DFT results

When the reaction cyclo[CCCCHCHCH]* → CCHCHCHCC* on Si-terminated tetragonal WSi2(112) precovered with 14.5 Si per nm² (1.24 nm² of surface per periodic cell) is calculated with rev-vdW-DF2 (remark: the surface itself rearranges; the layer rearranges into a lower form than its reference; the search may have missed a lower arrangement of the layer), the TS bond distance of the cleaving C–C bond is 2.02 Å, the TS imaginary mode frequency with a frozen slab (absolute value) is 283 cm⁻¹, the net QTAIM charge on the adsorbate in the transition state is -3.00 e and the change in forward activation energy on including zero-point energy is -0.10 eV.
We ran rev-vdW-DF2 on the surface reaction OC(O)CHCO_ads → CHC(O)O_ads + CO_ads over Rh(100) and found that its TS bond distance of the cleaving C–C bond is 1.72 Å, its TS imaginary mode frequency with a frozen slab (absolute value) is 327 cm⁻¹, its net QTAIM charge on the adsorbate in the transition state is -0.81 e and its change in forward activation energy on including zero-point energy is -0.06 eV.